Simulation summary

crystal, system, functional, shortest nonbonded H···Mg distance between adsorbate H and surface Mg [Å], largest Ru-C bond length change upon adsorption [Å]
Ru(EtCp)2 adsorbed on bare MgO(100), "coverage 0.71 per nm², intact", r2SCAN+rVV10, 2.68, 0.017